Within r2SCAN meta-GGA, Ba3In2O6 [Pmc2_1, orthorhombic] is found to have a magnetic moment of 0.00 μB per atom. Within HSE06 hybrid DFT, SrCaGa4O8 [P21/c] is found to have a magnetic moment of 0.00 μB per atom. Within r2SCAN meta-GGA, calcium hexafluorosilicate [Fm-3m, cubic] is found to have a magnetic moment of 0.00 μB per atom. Ag40BS32Sb7 [Cm, monoclinic] was studied in r2SCANh, where its magnetic moment equals 0.00 μB per atom.